First-principles data

With G0W0@ωB97X-D3(BJ)//ωB97X-D3(BJ), we obtain for gaseous SeCl(NH2) (name: amidochloroselenium) (remark: not checked against measurements) an IE of occupied level 8, numbered from the top with degenerate levels merged of 21.5 eV, an IE of occupied level 9, numbered from the top with degenerate levels merged of 25.4 eV and an IE of occupied level 10, numbered from the top with degenerate levels merged of 28.3 eV. With r²SCAN, we obtain for a Ga atom (bonded to 5 O; 2.94 Å from the defect) at an O vacancy with one H 2.3 Å away (charge -1; as H on metal; the missing O was bonded to 2 In and 1 Zn; the metals nearest to the vacant site are In at 1.6 Å, In at 1.8 Å, Zn at 2.3 Å, Zn at 2.8 Å and Zn at 3.3 Å) in amorphous indium gallium zinc oxide with an atomic ratio of In:Ga:Zn = 2:1:2 (remark: not checked against measurements; a learned potential made the glass; metals trap two of the electrons, and in HSE06 such forms are almost never as stable as charge +1; without the cell's charged background, about 0.2 eV higher per unit of positive charge; with the core hole its sign may differ) a Ga 1s binding energy shift in the initial-state approximation, relative to the Ga mean in the pristine film of -0.11 eV and a Ga 1s binding energy shift without final-state effects, relative to the same atom in the absence of the defect of 0.04 eV. With RPBE on rescaled r²SCAN geometries, we obtain for the point defect I_i in cubic molybdenum (Im-3m) (preferred site, I adjacent to 9 Mo, host Mo shifted off lattice positions, I from HI with H2 evolution) (remark: not checked against measurements; the small cell strains the interstitial, raising its energy) a solution energy without ZPE correction of 10.69 eV and a solution energy including r2SCAN zero-point energy of 10.72 eV. With LAK with a full core hole on r²SCAN geometries, we obtain for an O atom (neighbours Ga at 1.98 Å (which has 4 O), In at 2.15 Å (5 O), In at 2.22 Å (5 O), In at 2.27 Å (5 O); 2.7 Å from the defect) at an O vacancy (charge 0; the missing O was bonded to 4 In; nearest metals In at 1.5 Å, In at 2.2 Å, In at 2.2 Å, In at 2.5 Å and In at 3.7 Å) in amorphous In-Ga oxide (In:Ga = 3:1) (1 eV broadening, energy scale calibrated to ZnO's measured peak) (remark: such values missed their lab check; a learned potential made the glass) an O K-edge absorption onset at a cross section of 0.25 Mb of 531.37 eV, an E_centroid (O K-edge XAS, 528–548 eV) of 538.19 eV, a location of the 1st of 2 maxima in the O K-edge absorption cross-section of 533.3 eV and an energy of the 2nd of 2 peaks in the O K-edge XANES of 536.3 eV. Calculations on the etch step (*C)2(*CH)CH + HF(g) + HF(g) → (*C)2(*CH)CF + HF(g) + H2(g) (HF replacing H, with a second HF as the proton's relay) on diamond(100)-(2×1), with one H on each dimer atom (cell area 1.01 nm²) with HSE06-D3(BJ)//r²SCAN+rVV10 with a CCSD(T) cluster correction (remark: r2SCAN+rVV10 missed its lab check on barriers; the saddle may be that of another motion) yield an activation energy E_a with respect to the adsorbed reactant state of 3.66 eV, a ΔE_TS vs. isolated reactants of 3.24 eV and an E_a,rev (from adsorbed products) of 2.79 eV. With HSE06-D3(BJ)//r²SCAN+rVV10, we obtain for the reaction Al(C2H5)* + 2 F* → Al vacancy + AlF2(C2H5)(g) at a top Al atom (originally bonded to 5 F) on (11-20) facet of α-AlF3 (1.39 nm² supercell) (remark: not checked against measurements) an energy required for desorption of the etch product of 3.90 eV. Calculations on an O atom (bonded to 1 Ga and 2 Zn; 2.80 Å from the defect) at interstitial H (charge -1; as H on metal; nearest metals Zn at 1.7 Å, Zn at 1.8 Å, Zn at 1.9 Å, Zn at 2.4 Å and Ga at 3.1 Å) in amorphous In-Ga-Zn oxide (In:Ga:Zn = 1:3:6) with r²SCAN (remark: not checked against measurements; a learned potential made the glass; usually not the lowest form at this charge; includes a lasting rearrangement of the glass; without the cell's charged background, about 0.2 eV higher per unit of positive charge; with the core hole its sign may differ) yield an O 1s binding energy shift in the initial-state approximation, relative to the O mean in the pristine film of 0.20 eV and an O 1s binding energy shift without final-state effects, relative to the same atom in the absence of the defect of 0.05 eV. Calculations on the Cl-for-O substitution in amorphous In-Zn oxide with 1 In to every 3 Zn (at the oxygen position bound to zinc at 1.97, 1.99 and 2.06 Å and to indium at 2.22 Å before defect formation) with HSE06 (remark: a learned potential made the glass; not checked against measurements; one site in one model) yield a Fermi level, counted upwards from the conduction band minimum, at which the ion takes two electrons and parts into a neutral O vacancy and a distant ion (charge +1) of 0.97 eV. With r²SCAN+rVV10, we obtain for initially bare Rh(100), after adsorbing 3.5 I per nm² (1.15 nm² cell) (remark: its electronic state is in doubt; r2SCAN+rVV10's magnetism here may be an artefact) a broken back-bond count per simulation cell of 0. Calculations on a Si vacancy with added H near the interface of SiO2 on 4H-SiC(11-20) (Δz = 2.3 Å into 4H-SiC from interface 1) with HSE06 (remark: one site in one model; not checked against measurements) yield a binding energy of H (positive for bound) referenced to the H interstitial 6.8 Å deep in 4H-SiC, E_F at the conduction-band minimum of 4H-SiC of 3.20 eV. Calculations on one N2 molecule in non-crystalline Nb2O5 with PBE0-D3(BJ) on r²SCAN+rVV10 geometries (remark: not checked against measurements; a learned potential made the glass; in some cells a lower path may be missing, or the energy may include a settling of the glass) yield an energy barrier for diffusion along the easiest path through the glass (highest point minus lowest-energy site, median of 5 supercells) of 2.22 eV. With DD-r²SCAN, we obtain for Ta on Hf's site in HfZrO4 (Pc) (net spin 1 μB at charge 0 and 2 μB at charge -1) (remark: the host also self-traps holes; such values missed their lab check) a FWHM at 0 K of the luminescence from hole capture by a centre of charge -1 of 0.55 eV. With ωB97M-V//ωB97X-D3(BJ), we obtain for the reactant complex of the gas-phase reaction Al(CH3CH(CH3)O)(CH3)2 + Si(OH)3(Si(OH)3) → Al(CH3CH(CH3)O)(Si(OH)3)(CH3) + Si(OH)3(CH3) (singlet; second reactant: a molecular model of an oxygen vacancy, which is an Si-Si bond; surface modeled: silica) (remark: not checked against measurements) a H_rel (298 K, separated reactants as zero) of -121.9 kJ/mol. Calculations on disorder due to antisite defects in tetragonal vanadium trialuminide (I4/mmm) (D0₂₂, long-range order parameter S = 0.00 (S = 1 fully ordered, S = 0 random), ferromagnetic starting moments) with GGA-PBEsol (remark: a cell changed shape, which a film might not allow) yield an approximate percentage of the projected density of states at E_F on Al atoms of 14 % and an approximate percentage of the projected density of states at E_F on V atoms of 86 %. With HSE06 on r²SCAN geometries, we obtain for a Ga atom (bonded to 4 O; 2.48 Å from the defect) at interstitial H (charge -1; as a hydroxyl; nearest metals Ga at 2.5 Å, Ga at 2.5 Å, In at 2.6 Å, In at 2.7 Å and In at 2.8 Å) in amorphous indium gallium zinc oxide with an atomic ratio of In:Ga:Zn = 4:1:1 (remark: such values missed their lab check; a learned potential made the glass; the structure isn't a minimum in HSE06; metals trap two of the electrons, and in HSE06 such forms are almost never as stable as charge +1) a ⁷¹Ga QCC (C_Q) of 25.0 MHz. With r²SCAN, we obtain for an O atom (bonded to 1 In and 2 Ga; 2.64 Å from the defect) at interstitial H (charge -1; as H on metal; nearest metals In at 1.7 Å, Ga at 2.3 Å, Ga at 2.7 Å, Ga at 2.9 Å and Ga at 3.0 Å) in amorphous In-Ga oxide (In:Ga = 1:5) (remark: such values missed their lab check; a learned potential made the glass; usually not the lowest form at this charge; includes a lasting rearrangement of the glass) a C_Q (e²qQ/h) of ¹⁷O of 6.05 MHz and a quadrupolar asymmetry of 0.50.